DFT results

Mo(PhEt)2 adsorbed on Mo(321) precovered with 0.6 PhEt per nm², 1.67 nm² cell, PhEt: ethylbenzene | RPBE//rev-vdW-DF2 (remark: the same calculation in rev-vdW-DF2 missed its lab check on clean surfaces; an adsorbate's ring lies on the surface, and has nearly left its metal) | E_ad (negative = bound): -2.39 eV | weakening of adsorption relative to the clean surface (positive if weaker): 0.49 eV
Si₂Cl₆ on Si-terminated Mo₃Si(110) with a preadsorbed PF₃ density of 3.0 × 10¹⁴ cm⁻², in-plane cell area 1.35 nm² | rev-vdW-DF2 (remark: this method missed its lab check on clean surfaces) | E_ad (negative = bound): -0.59 eV